LDA on r2SCAN+rVV10 geometries run on a free-standing (001) film of 6 cation layers cut from monoclinic (P21/c) HfO2, 2×1 cell, bare, doped with 2 Nd for Hf and 1 O vacancy per 53 Å² cell, dopants in the second cation layer (remark: not checked against measurements) finished: solution energy (taking up hexagonal Nd2O3 and giving off monoclinic HfO2) = 0.542 eV per Nd, change on doping in the vacuum-level step (face near the dopants minus far face) = -0.95 eV